Computed values

2nd TS of Ti-O scission in TiO2 wet etching (etchant H3PO4, water solvent, cluster model Ti(OH)2F-OTi(OH)3), 3 further explicit waters, etchant at 1 mol/L, a path on which the metal first binds the new group; at this point: H transfer
functional: ωB97M-V/SMD//B3LYP-D4
Wiberg bond order between the central Ti and the leaving O: 0.53
IAO partial charge of the central Ti: 1.47 e
IAO-derived partial atomic charge on the O being displaced: -0.78 e

fourth intermediate in the aqueous cleavage of the Ti-O bond of Ti(OH)3-OTi(OH)3 (a cluster model of TiO2) by H2PO4⁻, 3 further explicit waters, etchant at 1 mol/L, a path on which the metal first binds the new group; at this point: with the bond whole and a new group other than water on the metal
functional: ωB97M-V/SMD//B3LYP-D4
Wiberg bond order between the central Ti and the leaving O: 0.21
IAO partial charge of the central Ti: 1.50 e
IAO-derived partial atomic charge on the O being displaced: -0.79 e

Ti(OH)2F-OTi(OH)3 in an aqueous medium, initial state, bond at the dash not yet attacked
functional: ωB97M-V/SMD//B3LYP-D4
Wiberg bond order between the central Ti and the leaving O: 1.05
IAO partial charge of the central Ti: 1.58 e
IAO-derived partial atomic charge on the O being displaced: -0.74 e
highest occupied molecular orbital (HOMO) energy: -11.323 eV
LUMO eigenvalue (state may have diffuse character): 0.378 eV

first transition state in the aqueous cleavage of the Ti-O bond of Ti(OH)3-OSi(OH)3 (a cluster model of a silicate of Ti) by F⁻, 3 further explicit waters, etchant at 1 mol/L, a path on which the metal first binds the new group; at this point: Ti-F forms
functional: ωB97M-V/SMD//B3LYP-D4
Wiberg bond order between the central Ti and the leaving O: 0.83
IAO partial charge of the central Ti: 1.51 e
IAO-derived partial atomic charge on the O being displaced: -0.93 e
Wiberg index of the developing Ti···F bond: 0.08

third intermediate in the aqueous cleavage of the Ti-O bond of Ti(OH)3-OTi(OH)3 (a cluster model of TiO2) by H3PO4, 3 further explicit waters, etchant at 1 mol/L, a path on which the metal first binds the new group; at this point: with the bond whole and a new group other than water on the metal
functional: ωB97M-V/SMD//B3LYP-D4
Wiberg bond order between the central Ti and the leaving O: 0.36
IAO partial charge of the central Ti: 1.49 e
IAO-derived partial atomic charge on the O being displaced: -0.77 e

Int2 (Ti(OH)3-OTi(OH)3 + HF, Ti–O cleavage, TiO2 cluster model, aq.), 3 further explicit waters, etchant at 1 mol/L, a path on which the metal first binds the new group; at this point: with the bond whole and a new group other than water on the metal
functional: ωB97M-V/SMD//B3LYP-D4
Wiberg bond order between the central Ti and the leaving O: 0.50
IAO partial charge of the central Ti: 1.48 e
IAO-derived partial atomic charge on the O being displaced: -0.81 e
Wiberg bond order of the new Ti–F bond: 0.66

first transition state in the aqueous cleavage of the Ti-O bond of Ti(OH)3-OSi(OH)3 (a cluster model of a silicate of Ti) by HF, 3 further explicit waters, etchant at 1 mol/L, a path on which the metal first binds the new group; at this point: Ti-F forms and H transfer
functional: ωB97M-V/SMD//B3LYP-D4
Wiberg bond order between the central Ti and the leaving O: 0.84
IAO partial charge of the central Ti: 1.53 e
IAO-derived partial atomic charge on the O being displaced: -0.92 e
Wiberg index of the developing Ti···F bond: 0.03

first intermediate in the cleavage of the Ti–O bond of the TiO2 cluster model Ti(OH)3-OTi(OH)3 by HF in aqueous solution, 3 further explicit waters, etchant at 1 mol/L, a path on which the metal first binds the new group; at this point: with the bond whole and a new group other than water on the metal
functional: ωB97M-V/SMD//B3LYP-D4
Wiberg bond order between the central Ti and the leaving O: 0.90
IAO partial charge of the central Ti: 1.54 e
IAO-derived partial atomic charge on the O being displaced: -0.75 e
Wiberg bond order of the new Ti–F bond: 0.72

INT2 for Ti–O bond cleavage in Ti(OH)2F-OTi(OH)3 (TiO2 cluster model) by aqueous HF2⁻, 3 further explicit waters, etchant at 1 mol/L, a path on which the metal first binds the new group; at this point: with the bond whole and a new group other than water on the metal
functional: ωB97M-V/SMD//B3LYP-D4
Wiberg bond order between the central Ti and the leaving O: 0.76
IAO partial charge of the central Ti: 1.56 e
IAO-derived partial atomic charge on the O being displaced: -0.76 e

first intermediate on the reaction path for Ti–O cleavage by HF2⁻(aq) in TiO2 modeled as the Ti(OH)3-OTi(OH)3 cluster, 3 further explicit waters, etchant at 1 mol/L, a path on which the metal first binds the new group; at this point: with the bond whole and a new group other than water on the metal
functional: ωB97M-V/SMD//B3LYP-D4
Wiberg bond order between the central Ti and the leaving O: 0.93
IAO partial charge of the central Ti: 1.56 e
IAO-derived partial atomic charge on the O being displaced: -0.76 e
Wiberg bond order of the new Ti–F bond: 0.74

second intermediate in the aqueous cleavage of the Ti-O bond of Ti(OH)3-OSi(OH)3 (a cluster model of a silicate of Ti) by F⁻, 3 further explicit waters, etchant at 1 mol/L, a path on which the metal first binds the new group; at this point: with the bond whole and a new group other than water on the metal
functional: ωB97M-V/SMD//B3LYP-D4
Wiberg bond order between the central Ti and the leaving O: 0.24
IAO partial charge of the central Ti: 1.48 e
IAO-derived partial atomic charge on the O being displaced: -0.88 e
Wiberg bond order of the new Ti–F bond: 0.67

third transition state in the aqueous cleavage of the Ti-O bond of Ti(OH)2F-OTi(OH)3 (a cluster model of TiO2) by HF with H3O⁺, 3 further explicit waters, etchant at 1 mol/L, its parts already together, a path on which the metal first binds the new group; at this point: Ti-O breaks
functional: ωB97M-V/SMD//B3LYP-D4
Wiberg bond order between the central Ti and the leaving O: 0.03
IAO partial charge of the central Ti: 1.62 e
IAO-derived partial atomic charge on the O being displaced: -0.74 e

second transition state in the aqueous cleavage of the Ti-O bond of Ti(OH)3-OSi(OH)3 (a cluster model of a silicate of Ti) by H3PO4, 3 further explicit waters, etchant at 1 mol/L, a path on which the metal first binds the new group; at this point: H transfer
functional: ωB97M-V/SMD//B3LYP-D4
Wiberg bond order between the central Ti and the leaving O: 0.43
IAO partial charge of the central Ti: 1.43 e
IAO-derived partial atomic charge on the O being displaced: -0.93 e

the first transition state in the aqueous cleavage of the Ti-O bond of TiF3-OTi(OH)3 (a cluster model of TiO2) by H3PO4, 3 further explicit waters, etchant at 1 mol/L, a path on which the metal first binds the new group; at this point: Ti-O forms and H transfer
functional: ωB97M-V/SMD//B3LYP-D4
Wiberg bond order between the central Ti and the leaving O: 0.92
IAO partial charge of the central Ti: 1.65 e
IAO-derived partial atomic charge on the O being displaced: -0.72 e
Wiberg index of the developing Ti···O bond: 0.03